Calculated properties

Rh5CuAl6 [Immm], (001) surface, 6.4 Å film | PBEsol | surface energy per unit area: 1.82 J m⁻²
TiAl3-type InPd3 [#139], Ir at the In position (Ir_In), 1/8 substitution | HISS | density of states within about 0.4 eV of the Fermi energy: 0.332 states/eV per atom
Ge6Ta3V7 [#189], C at the Ge position (C_Ge) (next to 2 Ge, 2 Ta and 7 V), 1/12 substitution | PBEsol | ΔE_sub: 1.76 eV
CoCu2Ni3(110) surface [#99], 7.0 Å thick film | LDA (remark: doubtful) | degree of spin polarisation around E_F: -66.54 %
Cu3Pt3Ti2(10-10) surface [#155], 6.1 Å thick film | HSE12s | work function φ: 4.46 eV
GeO6V2 [#12] | r2SCAN | ΔH_f: -2.29 eV atom⁻¹
PdSrTe3Zr(010) surface [#11], 6.2 Å thick film | r2SCAN | surface energy per unit area: 0.71 J m⁻²
gadolinium niobate [#15], Ta at the Gd position (Ta_Gd), 1/4 substitution | r2SCAN+SOC | cell spin magnetic moment: 18.94 μ_B | maximum local spin moment: 6.681 μ_B | largest single-atom μ_orb (magnitude): 0.101 μ_B
Ca2MgRh3, (10-10)-oriented slab, ~10 Å thick, indexed on the ordered crystal's axes, outermost Ca replaced by Ba | HSE06 | density of states within about 0.2 eV of the Fermi energy: 0.482 states/eV per atom
Sc6ZnAl5 [Cmmm] | HISS | density of states within about 0.4 eV of the Fermi energy: 0.337 states/eV per atom
Al2InP3 [#9], As at the P position (As_P) (site 3 of 3), 1/24 substitution | LDA | calculated widest band gap in the vicinity of the Fermi level: 1.500 eV | calculated energy gap between occupied and unoccupied states: 1.500 eV
Zr5RuFe4 [P4/mmm], (101) surface, 6.2 Å film | PBEsol | density of states within about 0.2 eV of the Fermi energy: 1.068 states/eV per atom | degree of spin polarisation around E_F: -20.86 % | maximum local spin moment: 2.520 μ_B
cubic CaSiO3 perovskite [Pm-3m], Ce substituting for Ca, 1 in 8 | PBEsol (remark: doubtful) | cell spin magnetic moment: 1.458 μ_B | maximum local spin moment: 1.187 μ_B
MnRhCoZn [F-43m], neutral Co-on-Mn antisite, 32-atom cell | r2SCAN+rVV10 | density of states within about 0.4 eV of the Fermi energy: 0.835 states/eV per atom | degree of spin polarisation around E_F: -32.18 % | cell spin magnetic moment: 41.33 μ_B | maximum local spin moment: 3.604 μ_B
beta-Li3TaO4 [C2/c], Ni substituting for Li (site 1 of 3), 1 in 12 | r2SCAN | cell spin magnetic moment: 1 μ_B | maximum local spin moment: 1.005 μ_B
Au2Bi2SbSn [#8] | PBEsol | compression modulus: 72 GPa